| compound | symmetry | theory | remark | formation enthalpy [eV per atom] |
|---|---|---|---|---|
| WNbS$_{4}$ | P-6m2 | PBE | doubtful: it includes the strain energy of another functional's geometry | -0.94 |
| Au$_{2}$Ge$_{2}$S$_{5}$ | P-3m1 | r2SCAN | doubtful: it includes the strain energy of another functional's geometry | 0.05 |
| RuCu$_{2}$Al$_{6}$ | P-3m1 | r2SCAN | doubtful: it includes the strain energy of another functional's geometry | -0.26 |
| BePr$_{3}$PTe$_{4}$ | P-43m | PET-OMat-S (machine-learned potential) | - | -0.94 |
| Pb2OTe | P-4m2 | LDA | - | -0.16 |
| Ga2SiO5 | Pnma | SevenNet-0 (machine-learned potential) | - | -2.22 |
| Gd$_{4}$Ir$_{9}$Si$_{5}$ | R-3m | PBE+U | - | -0.93 |
| Sc$_{3}$Tl | Pm-3m | r2SCAN | - | -0.24 |
| CoSBr | Pmmn | rev-vdW-DF2 | - | -0.62 |
| MgNiB$_{3}$O$_{7}$ | Cmme | PBE+U | - | -2.42 |
| FePd | Pm-3m | PBEsol | not the ground state | 0.11 |
| Hf$_{3}$NbO$_{8}$ | Amm2 | PBE | - | -3.20 |